Computed values

## BaPb2Te3 (P-3m1, #164)
PET-OMAD-S (machine-learned potential) results
energy of formation: -0.81 eV/atom

## CdK2S3SiTe (Cm, #8)
PBEsol results
energy of formation: -0.82 eV/atom

## GaSbTi (P4/nmm, #129)
HSE06 results
energy of formation: -0.34 eV/atom

## H4La2Te (R-3m, #166)
HSE06 results
energy of formation: -1.02 eV/atom

## Bi2O6Ra (P-31m, #162)
PBEsol results
energy of formation: -1.40 eV/atom

## NSc2 (I41/amd, #141)
LDA results
energy of formation: -1.58 eV/atom

## CdSTe4Zn4 (I-4, #82)
r2SCAN+rVV10 results
remark: doubtful: it includes the strain energy of another functional's geometry
energy of formation: -0.59 eV/atom

## Cd4SSe2Te (Cmmm, #65)
PBEsol results
energy of formation: -0.42 eV/atom

## Ba4O8Sr2Zr (I4/mmm, #139)
r2SCAN+D3(BJ) results
energy of formation: -3.07 eV/atom

## AgHfIrSc (F-43m, #216)
HSE06 results
energy of formation: -0.63 eV/atom

## CaNiSi3 (I4mm, #107)
optB86b-vdW results
energy of formation: -0.51 eV/atom

## CdCuPd2 (Fm-3m, #225)
r2SCAN results
energy of formation: -0.29 eV/atom

## Ga3MgO (Pm-3m, #221)
MACE-MPA-0 (machine-learned potential) results
energy of formation: -0.41 eV/atom

## NiTi4Zn (P4/mmm, #123)
optB88-vdW results
remark: doubtful: it includes the strain energy of another functional's geometry
energy of formation: -0.25 eV/atom

## I5In4Tl (Immm, #71)
PBEsol results
energy of formation: -0.58 eV/atom

## Mo9Nb2W (Immm, #71)
r2SCAN-L results
remark: doubtful: it includes the strain energy of another functional's geometry
energy of formation: -0.06 eV/atom

## AgS4ScSn (Imma, #74)
LDA results
remark: doubtful: it includes the strain energy of another functional's geometry
energy of formation: -0.99 eV/atom

## Li2MgSe3SnTe (Cm, #8)
r2SCAN results
energy of formation: -1.02 eV/atom

## BrIS2Ta (P-1, #2)
r2SCAN+D3(BJ)-ATM results
energy of formation: -0.99 eV/atom

## Mg2Zn2HfSnO8 (C2/m)
r2SCAN results
energy of formation: -2.50 eV/atom

## ZnIn2Se4 (Fd-3m)
PBEsol results
energy of formation: -0.53 eV/atom

## Ag2Hg2Sc2TeS5 (P1)
PBEsol results
energy of formation: -0.73 eV/atom

## Ba2AgGa (R3m)
r2SCAN+rVV10 results
energy of formation: -0.31 eV/atom

## Cd4SSeTe2 (Cm, #8)
PBEsol results
energy of formation: -0.46 eV/atom